{"formula": "short-circuited TiN(111)/Hf0.5Zr0.5O2(001)/TiN(111) capacitor with a polar Pca2_1 film and Ti-terminated electrodes", "case": "8 cation planes thick, ordered alloy, rock-salt TiN strained to fit the film, single domain, polarization counted from cubic fluorite, with Si in place of all the outermost cations at its top interface, polarized toward the top interface, at the interface that the polarization points away from", "xc": "r2SCAN+rVV10", "remark": "not checked against measurements; an interface reacted", "distance between the film's outermost cation plane and the first electrode plane [Å]": 2.77, "interface-plane rumpling on the electrode side [Å]": 0.13, "Bader charge per unit area of the electrode half nearer the interface [e/nm²]": 6.12, "average net Bader charge of the outermost O in the film [e]": -1.40, "maximum O–cation rumpling at the film's termination (positive for O outward) [Å]": 1.64}